First-principles data

According to r²SCAN+rVV10, AuLa2N (Pnma, No. 62) has a real dielectric function ε_1(633 nm) of 0.18 and an imaginary part of the dielectric constant at a wavelength of 633 nm of 5.8. At the r²SCAN level, Sr2Zn3Si (Fmmm) shows a lightness (L*) of 81, a CIELAB a* of -2, a b* value of 24 and a chroma (C*_ab) of 24. According to r²SCAN+rVV10, GdPSe2S2 (P-1, No. 2) has a 3p orbital population per S atom (occupied states) of 4.5 and a barycentre of the filled part of the S 3p band referenced to the valence band edge E_v of -2.35 eV. According to r²SCAN, La3Ni4P4O2 (I4/mmm) has a 5d orbital population per La atom (occupied states) of 1.7, a band center ε_5d − E_F of occupied La states of -3.44 eV, a 4f orbital population per La atom (occupied states) of 0.2, a band center ε_4f − E_F of occupied La states of -2.87 eV, a 3d orbital population per Ni atom (occupied states) of 8.9 and a band center ε_3d − E_F of occupied Ni states of -2.37 eV.